First-principles data

BN (F-43m), Mg on B's site next to Si on B's site, charge +1, spin 1/2, about Cs symmetry, nucleus: B with 4 N at 1.54 to 1.56 Å, 1.54 Å from the atom with the most spin by r2SCAN on HSE06 geometries -> ¹¹B nuclear quadrupole coupling eQV_zz/h 0.34 MHz, net spin within the atom's Voronoi cell -0.005 electrons
o-hafnium dioxide (Pca2_1, orthorhombic), F–Mg defect pair (F_O–Mg_Hf), charge 0, spin 1/2, on the O site with 3 Hf at a mean 2.10 Å, about C1 symmetry, nucleus: Mg with 6 O at 2.08 to 2.30 Å and 1 F at 2.33 Å, part of the defect, 2.1 Å from the atom with the most spin by DFT-HSE06 (remark: this charge is never the stable one; the electron may be partly the host's own; the isotropic part lacks core polarization) -> isotropic part of the ²⁵Mg hyperfine tensor 2.87 MHz, ²⁵Mg axial hyperfine parameter b (A∥ = a + 2b) -0.24 MHz
4H-silicon carbide, substitutional Mg impurity at the Si site neighboring a substitutional vanadium impurity at the Si site, 4H polytype, charge +1, Cs symmetry, local vibrational mode: the 4th highest of 4, mostly of atoms other than the defect's Mg, in a phonon gap by DFT-r2SCAN (remark: its lab check passed, but had no case like this) -> ²⁴Mg → ²⁶Mg isotope shift of the harmonic frequency (defect Mg atom substituted) -0.6 cm^-1
4H polytype of SiC (P6₃mc) with vanadium substituted for 2.78% of its carbon atoms (1.3×10²¹ dopants per cm³), neutral periodic dopants at a hexagonal site (4 Si neighbours), undoped r2SCAN lattice, m site symmetry, no spin-orbit by HSE06 on r2SCAN geometries (remark: not checked against measurements; another form is close in energy, and other methods may prefer it) -> V character at the bottom of the conduction band 7.8 %, energy of the minority-spin conduction band edge relative to the majority-spin edge 0.018 eV